gaseous SiCl2Br⁻, singlet, anion of: bromodichlorosilyl radical by ωB97X-D3(BJ) => harmonic vibrational frequency of mode 1 of 6 (ascending order) 126 cm-1, harmonic vibrational frequency of mode 2 of 6 (ascending order) 132 cm-1, harmonic vibrational frequency of mode 3 of 6 (ascending order) 193 cm-1, harmonic vibrational frequency of mode 4 of 6 (ascending order) 334 cm-1, harmonic vibrational frequency of mode 5 of 6 (ascending order) 406 cm-1, harmonic vibrational frequency of mode 6 of 6 (ascending order) 439 cm-1
H-covered Si(001)-2×1, band of the bend of H bonded to two Si (mixed with the bend of SiH bonded to two Si; the higher in wavenumber of 2 such; one mode per cell) at the reacting site after the step H* + H* → H2(g) (with both atoms from the first of two neighbouring top atoms that aren't dimerised (SiH-H and SiH-H); each site atom also has an outer H), 2.4 nm² cell by DFT-PBEsol (remark: the product may have lower forms) => harmonic wavenumber 793 cm-1
alpha-quartz SiO2 (P3221), B on Si's site next to interstitial F, charge -1, C1 symmetry, local vibrational mode: the highest of 4, mainly a stretch of O-B by DFT-r2SCAN (remark: its lab check passed, but had no case like this) => harmonic wavenumber 1368 cm-1, harmonic wavenumber ν̃ after ¹¹B → ¹⁰B isotope substitution of the defect boron atom 1404 cm-1, ¹⁸O-labelled mode wavenumber in the harmonic approximation (label replacing one ¹⁶O at 1.36 Å from the B of the defect) 1344 cm-1
otherwise H-covered 3C-SiC(001)-2×1, band of the Si-C stretch of CH bonded to C and Si (mixed with the motion of the slab's own bonds; 2 modes per cell) at the reacting site after the step C2H2(g) → C2H2* (at the two atoms of one dimer (bare Si and bare Si)), 1.5 nm² cell by r2SCAN+rVV10 (remark: the product may have lower forms; less sure, as it couples to atoms that were held) => intensity-weighted average harmonic wavenumber 724 cm-1, ω_harm (D in place of H) 692 cm-1
sapphire (Al₂O₃), O interstitial next to an O interstitial, charge 0, C2 symmetry, local vibrational mode: the 2nd highest of 4 found about its light atoms, shared by the defect's O and O by PBEsol at r2SCAN's lattice (remark: its lab check passed, but had no case like this; the structure may be metastable in r2SCAN) => harmonic wavenumber 1224 cm-1
β-Si₃N₄(0001) functionalized with NH₂ at 6.0/nm² and NH at 6.0/nm², band of the N-H stretch of hydrogen-bonded NH bonded to two Si (2 modes per cell) at the reacting site after the step N-H* + SiMe2(NMe2)2 → N-SiMe2(NMe2)* + HNMe2, 1.5 nm² surface cell by rev-vdW-DF2 (remark: such values missed their lab check in r2SCAN+rVV10; the product may have lower forms) => intensity-weighted average harmonic wavenumber 3204 cm-1
wurtzite AlN (P63mc), Hf on Al's site next to interstitial N, charge -2, Cs symmetry, local vibrational mode: the 3rd highest of 3, mostly of atoms other than the defect's N by RPBE at r2SCAN's lattice => harmonic vibrational frequency (72-site supercell, single k-point) 1002 cm-1
hydroxylated (1̄11) surface of monoclinic HfO₂ with 2.3 terminal OH/nm² and 2.3 bridging OH/nm², band of the bend of OH bonded to Hf (3 modes per cell), 1.3 nm² surface cell by rev-vdW-DF2 (remark: such values missed their lab check in r2SCAN+rVV10) => intensity-weighted average harmonic wavenumber 681 cm-1